Calculated properties

Crystal & Space group & Theory & Remark & Magnetic moment [μ_B/atom] \\
\hline
ordered Sn$_{0.5}$Ge$_{0.5}$S$_2$ & I$\bar{4}$2m, No. 121 & r2SCAN+rVV10 & - & 0.00 \\
Li$_2$BaY$_4$Te$_6$ & R3m, No. 160 & DFT (r2SCAN) & - & 0.00 \\
NiMn$_2$GaO$_6$ & P1, No. 1 & r2SCANh & the magnetic order is undecided & 0.50 \\
LaCo3O6 & C2/m & DFT (r2SCAN) & - & 0.00 \\